Computed values

Li on Zn's site next to Si on Ga's site in InGaZnO4 in P2/m (Ga and Zn ordered in rows, charge +1, spin 1/2, about C1 symmetry, nucleus: In with 6 O at 2.15 to 2.25 Å, 3.11 Å from the atom with the most spin) was studied in DFT-HSE06 (remark: the isotropic part lacks core polarization), where its isotropic part of the ¹¹⁵In hyperfine interaction equals -14.8 MHz and its ¹¹⁵In dipolar hyperfine coupling T (A∥ = A_iso + 2T) equals -0.54 MHz.